First-principles data

Task: estimate the r2SCAN result for a Zn atom (neighbours O at 1.85, 1.90 and 1.92 Å; nearest metal Zn at 3.07 Å; 2.31 Å from the defect) at an O vacancy (charge +2; the missing O was bonded to 1 Ga and 3 Zn; nearest metals Zn at 2.3 Å, Zn at 2.5 Å, Zn at 2.6 Å, Ga at 2.8 Å and Zn at 3.2 Å) in amorphous In-Ga-Zn oxide (In:Ga:Zn = 1:3:6) (remark: not checked against measurements; a learned potential made the glass; includes a lasting rearrangement of the glass; without the cell's charged background, about 0.2 eV higher per unit of positive charge; with the core hole its sign may differ).
Answer: initial-state contribution to the Zn 1s binding energy shift from the average over Zn atoms in the defect-free film 0.95 eV and initial-state contribution to the Zn 1s binding energy shift, referenced to the same atom with no defect present 1.22 eV

Q: What does r2SCAN give for a Zn atom (bonded to 3 O; to 4 O without the defect; 3.21 Å from the defect) at interstitial H (charge -1; as a hydroxyl; nearest metals Zn at 2.4 Å, Zn at 2.5 Å, In at 2.9 Å, Zn at 3.0 Å and In at 3.1 Å) in amorphous InZnO_x (In/Zn = 1/2) (remark: not checked against measurements; a learned potential made the glass; it may ionize in a larger cell; metals trap two of the electrons, and in HSE06 such forms are almost never as stable as charge +1; includes a lasting rearrangement of the glass; without the cell's charged background, about 0.2 eV higher per unit of positive charge; with the core hole its sign may differ)?
A: The initial-state contribution to the Zn 1s binding energy shift from the average over Zn atoms in the defect-free film is 0.49 eV and the initial-state contribution to the Zn 1s binding energy shift, referenced to the same atom with no defect present is 0.30 eV.

Task: estimate the r2SCAN result for a Zn atom (bonded to 4 O; 2.59 Å from the defect) at interstitial H (charge -1; as a hydroxyl; nearest metals Zn at 2.4 Å, Zn at 2.5 Å, Zn at 2.6 Å, Zn at 2.6 Å and Zn at 2.8 Å) in amorphous GaZnO_x (Ga/Zn = 1/5) (remark: not checked against measurements; a learned potential made the glass; it may ionize in a larger cell; metals trap two of the electrons, and in HSE06 such forms are almost never as stable as charge +1; includes a lasting rearrangement of the glass; without the cell's charged background, about 0.2 eV higher per unit of positive charge; with the core hole its sign may differ).
Answer: initial-state contribution to the Zn 1s binding energy shift from the average over Zn atoms in the defect-free film -0.20 eV and initial-state contribution to the Zn 1s binding energy shift, referenced to the same atom with no defect present -0.05 eV

Q: What does r2SCAN give for a Zn atom (bonded to 4 O; 3.89 Å from the defect) at an O vacancy with one H 2.2 Å away (charge -1; as H on metal; the missing O was bonded to 4 Zn; the metals nearest to the vacant site are Zn at 1.6 Å, Zn at 1.6 Å, Zn at 1.9 Å, Zn at 2.3 Å and Zn at 3.4 Å) in amorphous InZnO_x (In/Zn = 1/5) (remark: not checked against measurements; a learned potential made the glass; it may ionize in a larger cell; metals trap two of the electrons, and in HSE06 such forms are almost never as stable as charge +1; without the cell's charged background, about 0.2 eV higher per unit of positive charge; with the core hole its sign may differ)?
A: The initial-state contribution to the Zn 1s binding energy shift from the average over Zn atoms in the defect-free film is -0.07 eV and the initial-state contribution to the Zn 1s binding energy shift, referenced to the same atom with no defect present is 0.02 eV.

Task: estimate the r2SCAN result for a Zn atom (bonded to 4 O; 3.47 Å from the defect) at interstitial H (charge +1; as a hydroxyl; nearest metals Zn at 2.3 Å, Zn at 2.4 Å, Zn at 2.5 Å, Zn at 2.8 Å and In at 3.3 Å) in amorphous InZnO_x (In/Zn = 1/3) (remark: not checked against measurements; a learned potential made the glass; includes a lasting rearrangement of the glass; without the cell's charged background, about 0.2 eV higher per unit of positive charge; with the core hole its sign may differ).
Answer: initial-state contribution to the Zn 1s binding energy shift from the average over Zn atoms in the defect-free film 0.34 eV and initial-state contribution to the Zn 1s binding energy shift, referenced to the same atom with no defect present 0.09 eV

Task: estimate the r2SCAN result for a Zn atom (bonded to 5 O; 2.59 Å from the defect) at interstitial H (charge +1; as a hydroxyl; nearest metals Ga at 2.3 Å, Zn at 2.4 Å, Ga at 2.5 Å, Ga at 2.5 Å and Zn at 2.6 Å) in amorphous Ga-Zn oxide (Ga:Zn = 2:1) (remark: not checked against measurements; a learned potential made the glass; without the cell's charged background, about 0.2 eV higher per unit of positive charge; with the core hole its sign may differ).
Answer: initial-state contribution to the Zn 1s binding energy shift from the average over Zn atoms in the defect-free film -0.14 eV and initial-state contribution to the Zn 1s binding energy shift, referenced to the same atom with no defect present 0.53 eV

Task: estimate the r2SCAN result for a Zn atom (bonded to 4 O; 3.98 Å from the defect) at interstitial H (charge +1; as a hydroxyl; nearest metals Zn at 2.4 Å, Zn at 2.5 Å, Zn at 2.6 Å, Zn at 3.2 Å and Zn at 3.2 Å) in amorphous Ga-Zn oxide (Ga:Zn = 1:2) (remark: not checked against measurements; a learned potential made the glass; without the cell's charged background, about 0.2 eV higher per unit of positive charge; with the core hole its sign may differ).
Answer: initial-state contribution to the Zn 1s binding energy shift from the average over Zn atoms in the defect-free film -0.31 eV and initial-state contribution to the Zn 1s binding energy shift, referenced to the same atom with no defect present -0.12 eV

Task: estimate the r2SCAN result for a Zn atom (bonded to 3 O; 3.80 Å from the defect) at an O vacancy holding one H (charge +1; as H on metal; the missing O was bonded to 3 In and 1 Zn; nearest metals In at 2.0 Å, In at 2.1 Å, Zn at 2.5 Å, In at 2.6 Å and Zn at 3.2 Å) in amorphous In-Ga-Zn-O (In:Ga:Zn = 2:1:3) (remark: not checked against measurements; a learned potential made the glass; without the cell's charged background, about 0.2 eV higher per unit of positive charge; with the core hole its sign may differ).
Answer: initial-state contribution to the Zn 1s binding energy shift from the average over Zn atoms in the defect-free film 1.05 eV and initial-state contribution to the Zn 1s binding energy shift, referenced to the same atom with no defect present 0.05 eV

Q: What does r2SCAN give for a Zn atom (bonded to 4 O; 3.89 Å from the defect) (the higher in shift of 2 such) at an O vacancy with one H 4.2 Å away (charge -1; as H on metal; the missing O was bonded to 1 In and 3 Zn; the metals nearest to the vacant site are Ga at 1.5 Å, In at 1.8 Å, Zn at 2.5 Å, Zn at 2.6 Å and Zn at 3.3 Å) in amorphous In-Ga-Zn-O (In:Ga:Zn = 1:1:4) (remark: not checked against measurements; a learned potential made the glass; metals trap two of the electrons, and in HSE06 such forms are almost never as stable as charge +1; without the cell's charged background, about 0.2 eV higher per unit of positive charge; with the core hole its sign may differ)?
A: The initial-state contribution to the Zn 1s binding energy shift from the average over Zn atoms in the defect-free film is 0.34 eV and the initial-state contribution to the Zn 1s binding energy shift, referenced to the same atom with no defect present is -0.14 eV.

Q: What does r2SCAN give for a Zn atom (bonded to 4 O; 3.11 Å from the defect) at an O vacancy with one H 3.9 Å away (charge -1; as H on metal; the missing O was bonded to 3 Ga; the metals nearest to the vacant site are Ga at 1.3 Å, Ga at 1.5 Å, Zn at 1.8 Å, Zn at 3.2 Å and Zn at 3.3 Å) in amorphous GaZnO_x (Ga/Zn = 1/1) (remark: not checked against measurements; a learned potential made the glass; metals trap two of the electrons; without the cell's charged background, about 0.2 eV higher per unit of positive charge; with the core hole its sign may differ)?
A: The initial-state contribution to the Zn 1s binding energy shift from the average over Zn atoms in the defect-free film is -0.07 eV and the initial-state contribution to the Zn 1s binding energy shift, referenced to the same atom with no defect present is 0.03 eV.

Q: What does r2SCAN give for a Zn atom (bonded to 4 O; 2.81 Å from the defect) at an O vacancy with one H 4.2 Å away (charge +1; as H on metal; the missing O was bonded to 3 In and 1 Zn; the metals nearest to the vacant site are In at 2.0 Å, In at 2.3 Å, In at 2.5 Å, Zn at 2.6 Å and Zn at 2.6 Å) in amorphous InZnO_x (In/Zn = 1/1) (remark: not checked against measurements; a learned potential made the glass; without the cell's charged background, about 0.2 eV higher per unit of positive charge; with the core hole its sign may differ)?
A: The initial-state contribution to the Zn 1s binding energy shift from the average over Zn atoms in the defect-free film is -0.19 eV and the initial-state contribution to the Zn 1s binding energy shift, referenced to the same atom with no defect present is -0.05 eV.

Q: What does r2SCAN give for a Zn atom (bonded to 5 O; 3.82 Å from the defect) at an O vacancy holding one H (charge +1; as H on metal; the missing O was bonded to 3 In and 1 Zn; nearest metals In at 2.3 Å, In at 2.4 Å, In at 2.4 Å, Zn at 2.7 Å and In at 2.9 Å) in amorphous InZnO_x (In/Zn = 2/1) (remark: not checked against measurements; a learned potential made the glass; the structure isn't a minimum in HSE06; includes a lasting rearrangement of the glass; without the cell's charged background, about 0.2 eV higher per unit of positive charge; with the core hole its sign may differ)?
A: The initial-state contribution to the Zn 1s binding energy shift from the average over Zn atoms in the defect-free film is -0.41 eV and the initial-state contribution to the Zn 1s binding energy shift, referenced to the same atom with no defect present is -0.17 eV.

Task: estimate the r2SCAN result for a Zn atom (bonded to 4 O; 3.64 Å from the defect) at an O vacancy (charge +2; the missing O was bonded to 2 In, 1 Ga and 1 Zn; nearest metals In at 2.0 Å, Ga at 2.1 Å, In at 2.6 Å, Zn at 2.8 Å and Zn at 3.2 Å) in amorphous In-Ga-Zn-O (In:Ga:Zn = 3:1:2) (remark: not checked against measurements; a learned potential made the glass; includes a lasting rearrangement of the glass; without the cell's charged background, about 0.2 eV higher per unit of positive charge; with the core hole its sign may differ).
Answer: initial-state contribution to the Zn 1s binding energy shift from the average over Zn atoms in the defect-free film 0.19 eV and initial-state contribution to the Zn 1s binding energy shift, referenced to the same atom with no defect present -0.16 eV